First-principles data

| compound | symmetry | case | method | result |
|---|---|---|---|---|
| CaSiN₂ (calcium silicon nitride) | Pbca | point defect B(Si) | the study of a defect (r²SCAN, against HSE06's band edges, with one trapped carrier's self-interaction removed) | defect formation energy E_f (EF at midgap, most favorable chemical potentials) 1.86 eV |
| CdHgTeS | R3m | point defect Fᵢ | the study of a defect (r²SCAN+rVV10, against HSE06's band edges) | defect formation energy E_f (EF at midgap, most favorable chemical potentials) 0.38 eV; midgap interstitial formation energy E_form relative to the elemental phase -2.71 eV |